Compound  Symmetry  Method  Result
CaPd  Cmcm  r2SCAN meta-GGA  absorption of a small sphere in water (400 to 700 nm) 27 μm²/μm³; absorption of a small sphere in water (700 to 1350 nm) 5.2 μm²/μm³
Ag6F8Pd  P-31m, No. 162  r2SCAN meta-GGA  calculated least direct gap slope with log volume 1.47 eV; log moment slope with log volume 0.09; hydrostatic bulk modulus 53.5 GPa
Ge3InIr4Sr2  P-4m2, No. 115  r2SCAN meta-GGA  formation energy -0.60 eV/atom
chlorothionite (Cl2CuK2O4S)  -  r2SCAN shifted to the HSE06 gap  onset of direct absorption at 1 per μm 4.46 eV; calculated onset above band gap 1.03 eV; onset of direct absorption at 10 per μm 4.86 eV; direct absorption at 589 nm 0.00 per μm; efficiency of an ideal solar cell 0.5 μm thick by direct absorption 0.2 %
AgBiCr2O8  P-3m1, No. 164  r2SCAN meta-GGA  mean Bader basin volume (Ag) 18.0 Å³; mean Bader basin volume (Bi) 18.2 Å³; mean Bader basin volume (Cr) 7.2 Å³; mean Bader basin volume (O) 16.6 Å³
InO6PdSr2  P21/c, No. 14  r2SCAN meta-GGA  states at the Fermi level per eV per atom of its element (Sr 4d) 0.074; states at the Fermi level per eV per atom of its element (Pd 4d) 1.34; states at the Fermi level per eV per atom of its element (In 5s) 0.010; states at the Fermi level per eV per atom of its element (In 5p) 0.019; states at the Fermi level per eV per atom of its element (O 2p) 0.63
InNiPtSc  F-43m, No. 216  r2SCAN meta-GGA  shear modulus 45.4 GPa; Young's modulus 123 GPa; Poisson ratio 0.36; density 10.5 g/cm³; hydrostatic bulk modulus 145 GPa; universal anisotropy index 2.3
ordered BaSe0.5S0.5  Pmmn, No. 59  r2SCAN+rVV10  calculated least direct gap 2.35 eV
C4CoLa3  C2/m, No. 12  r2SCAN meta-GGA  unscreened plasma energy of free electrons 2.07 eV; least unscreened plasma energy over polarisations 1.54 eV; lowest plasmon 12.30 eV; plasmonic quality −ε1/ε2 at 633 nm 0.09; sunlight absorbed by an opaque piece 49 %; daylight through a 10 nm film 36 %
SnY6Zn5  Cmmm, No. 65  r2SCAN meta-GGA  mean interband ε2 from 800 to 2500 nm 18
AgGa4La2Pt3  P-4m2, No. 115  r2SCAN meta-GGA  interband ε2 (3 eV) 7.0; interband ε2 (5 eV) 7.3
Cu2Ga4NiSr  R-3m, No. 166  r2SCAN meta-GGA  states at the Fermi level 0.33 per eV per atom
Ca2Sn6Zn3  Cmcm, No. 63  r2SCAN meta-GGA  states at the Fermi level per eV per atom of its element (Ca 3d) 0.20; states at the Fermi level per eV per atom of its element (Zn 3d) 0.009; states at the Fermi level per eV per atom of its element (Sn 5s) 0.033; states at the Fermi level per eV per atom of its element (Sn 5p) 0.27
C8H18N2O9  P2/c  r2SCAN+rVV10  formation energy -0.70 eV/atom
K5NpO8  I-4, No. 82  r2SCAN meta-GGA  calculated least direct gap with spin-orbit coupling 1.20 eV
IrRbS2  R3m, No. 160  r2SCAN meta-GGA  hole mass (in the ab plane) 0.88 m_e; hole mass (along c) 1.9 m_e